Simulation summary

When ordered Al0.625Ga0.375N (space group C222) (+1.5% uniaxial strain along [100]) is calculated with HSE, the maximum first-shell bond length around gallium is 2.101 Å and the average transverse strain is -0.260 %.

We ran HSE on AgGaSe2O8 (space group C2/m) (+2.4% uniaxial strain along [001]) and found that its maximum first-shell bond length around gallium is 1.994 Å and its average transverse strain is -0.062 %.

We ran HSE on ordered Sc0.6In0.2Ga0.2N (space group Imm2) and found that its maximum first-shell bond length around gallium is 2.260 Å.

When Al3As4Ga4N3 (space group Imm2) (+1% biaxial strain in the (010) plane) is calculated with r²SCAN, the maximum first-shell bond length around gallium is 2.389 Å and the strain perpendicular to the (010) plane is -0.601 %.